Calculated properties

When the complex formed by a vacant N site and an Al-for-Si substitution (VN–AlSi) in beta-silicon nitride (charge -1, spin 1/2, on the N site with 3 Si at a mean 1.73 Å, about Cs symmetry, nucleus: N with 3 Si at 1.72 to 1.75 Å, 4.55 Å from the atom with the most spin) is calculated with HSE06, the principal ¹⁴N hyperfine value (smallest in size) is 25.8 MHz, the principal ¹⁴N hyperfine value (middle in size) is 26.2 MHz, the principal ¹⁴N hyperfine value (largest in size) is 38.6 MHz and the core-polarization part of the isotropic ¹⁴N hyperfine coupling is -3.70 MHz.